Calculated properties

We ran DFT (r2SCAN) on Sr3BN3 (#123) (evaluated at temperature T = 300 K) and found that its force from third-order IFCs as % of that from second-order IFCs at classical thermal displacements is 17, its percentage contribution of four-phonon processes to the scattering of heat-carrying phonons is 14 and its tunnelling contribution as a percentage of thermal conductivity is 3.